First-principles data

transition-state theory on rev-vdW-DF2//r2SCAN+rVV10 gives dimethylbis(methylcyclopentadienyl)hafnium adsorbed on a full inhibitor layer of bis(dimethylamino)dimethylsilane (bound by SiMe2(NMe2)2 + H* → SiC4H12N* + C2H7N; 2.1 per nm²) on amorphous SiO2 with 4.1 OH per nm² (1.45 nm² cell, gas at 10 Pa) (remark: not checked against measurements; one patch of a glass that a learned potential made; the slab has a lower form; with estimated vibrations) a log10 of the equilibrium fractional coverage by the intact molecule at 250 °C, ignoring reactions of -7.4.